First-principles data

| compound | system | functional | minimum Al–C bond length [Å] | largest bond length d(Al–C) [Å] | Al–Cl bond length [Å] | adsorbate–substrate bond distance d(Al–N) [Å] | Δz above the uppermost heavy atom of the adsorbate-free surface [Å] |
|---|---|---|---|---|---|---|---|
| AlN(10-10) surface with every topmost Al capped by one NH2 and every topmost N by one H | Al atom (bonded to 2 C and Cl, and to N of the surface) of intact adsorbed AlMe2Cl, adsorption density 1.08 nm⁻² | r²SCAN+rVV10 | 1.95 | 1.97 | 2.22 | 1.97 | 1.7 |